Simulation summary

Compound & Symmetry & Case & Method & Result \\
\hline
Ag3SO4F & P-43m & (001) plane strained biaxially by -3.6%, remaining dimensions unchanged & HSE & calculated smallest direct gap 3.782 eV; hole effective mass m_h* harmonically averaged over directions 1.210 m0; E_strain 18.12 meV/atom; mean in-plane normal stress in the tension-positive convention -5.676 GPa \\
Pt2ZrS2Se4 & P3m1 & - & vdW-DF2 & calculated smallest direct gap 0.834 eV \\
PtSTe & F-43m & - & TM & calculated smallest direct gap 0.846 eV \\
ZrMnCoSn & F-43m & - & HISS & calculated smallest direct gap 2.012 eV; VRH shear modulus G 132.2 GPa; Hill-averaged Young's modulus 321.2 GPa; c11 355.4 GPa; c12 104.0 GPa; c44 136.7 GPa \\
CaP2GeO6 & R-3 & on the lattice of CaB2GeO6 & AM05 & calculated smallest direct gap 3.157 eV \\
YLuO3 & Pnma & +1.5% biaxial strain in the (100) plane & PBE0 & calculated smallest direct gap 6.602 eV \\
AuCs2As & Cmcm & - & evGW0@r²SCAN & calculated smallest direct gap 1.805 eV \\
Cd3HgS2Te2 & R3m & - & HISS+SOC & calculated smallest direct gap 0.494 eV; hole effective mass m_h* harmonically averaged over directions 0.168 m0 \\
C14H14N4O4 & P-1 & -1.5% (001) biaxial strain & DD-r²SCANH & calculated smallest direct gap 4.926 eV \\
GaIn2BNP3 & P1 & (010) plane strained biaxially by +2%, remaining dimensions unchanged & GW (G0W0@r²SCAN) & calculated smallest direct gap 0.641 eV \\
BaSr3O8 & Fmmm & -3% uniaxial strain along [001], other dimensions held & r²SCAN & calculated smallest direct gap 2.613 eV \\
ordered Ba0.5Ca0.5AgAs & P-3m1 & uniaxial strain ∥ [11-20]: +1.5% & HSE & calculated smallest direct gap 0.459 eV; E_strain 1.699 meV/atom; uniaxial stress (+ tensile, − compressive) 1.472 GPa \\